DFT results

Calculations on AsOF (P2<sub>1</sub>) with rMS-RPBEl yield an electron effective mass of 1.13 m_e.